Computed values

defect complex V_O + 2 H near the heterointerface of an amorphous Hf0.5Zr0.5O2 film on amorphous SiO2, 1.2 Å into the amorphous Hf0.5Zr0.5O2 from interface 1; DFT (r2SCAN) (remark: one site in one model; a nearby site is lower; a lower state of another sort isn't counted; a lower structure may be missing; not checked against measurements); binding energy (positive if bound) relative to 2 free H atoms (charge +2 before and after) 5.16 eV; binding energy (positive if bound) relative to 2 free H atoms (Fermi level at mid-gap of amorphous Hf0.5Zr0.5O2) 5.16 eV